Task: estimate the DFT-LDA result for TaSn3Te4S2Se2 in Pm.
Answer: N(E) within ~0.4 eV of E_F 0.352 states/eV per atom

Task: estimate the r2SCAN meta-GGA result for Hf substituting for Ti (site 2 of 2) in Ca3LaTi4O12 in Pm (1 in 8).
Answer: N(E) within ~0.4 eV of E_F 0.230 states/eV per atom

Q: What does r2SCAN meta-GGA give for cubic Al1 Co8 Ga4 Mn3 in Pm-3m?
A: The N(E) within ~0.4 eV of E_F is 0.755 states/eV per atom, the spin polarization near E_F is 5.24 %, the largest single-site spin moment (m_max) is 3.214 μ_B and the Co2MnGa–Co2AlGa mixing energy (Fm-3m endmembers as reference) is 8.150 meV per atom.

Q: What does WC give for NiAs-type aluminum phosphide?
A: The N(E) within ~0.4 eV of E_F is 0.191 states/eV per atom.

Task: estimate the DFT (PBEsol) result for a neutral Pd vacancy defect (site 2 of 5) in tetragonal Au1 Pd14 Zr1 in P4/mmm (32-atom cell).
Answer: N(E) within ~0.4 eV of E_F 1.168 states/eV per atom

Q: What does MS0 give for monoclinic As2 Hf3 P2 Zr3 in Cm?
A: The N(E) within ~0.4 eV of E_F is 0.549 states/eV per atom.

Task: estimate the HSE06 hybrid DFT result for an As dopant on a Co site (site 2 of 2) in C14 Laves phase TaCo2 (1 in 24).
Answer: N(E) within ~0.4 eV of E_F 0.439 states/eV per atom, spin polarization near E_F 18.30 %, net spin magnetic moment per cell 49.97 μ_B and largest single-site spin moment (m_max) 2.203 μ_B

Q: What does r2SCAN meta-GGA give for orthorhombic As1 Pd14 Zn1 in Amm2?
A: The N(E) within ~0.4 eV of E_F is 1.032 states/eV per atom.